Simulation summary

hexagonal Tl2Ba in P6_3/mmc by r²SCAN -> K0 31 GPa, modulus of elasticity in shear 20 GPa, Young's modulus E 50 GPa
YMn4Ga2Ge2 in I4/mmm by r2SCAN+rVV10 -> K0 91 GPa, modulus of elasticity in shear 68 GPa, Young's modulus E 164 GPa
orthorhombic lead(II) bromide by r2SCAN+rVV10 -> K0 27 GPa, modulus of elasticity in shear 10 GPa, Young's modulus E 26 GPa
orthorhombic ZnCuZr in Imma by r²SCAN -> K0 123 GPa, modulus of elasticity in shear 61 GPa, Young's modulus E 157 GPa
cubic Lu2CaO4 in Fd-3m by r²SCAN -> K0 130 GPa, modulus of elasticity in shear 52 GPa, Young's modulus E 137 GPa
Mg2Cu2ZnSi in Cmcm by r²SCAN -> K0 100 GPa, modulus of elasticity in shear 64 GPa, Young's modulus E 157 GPa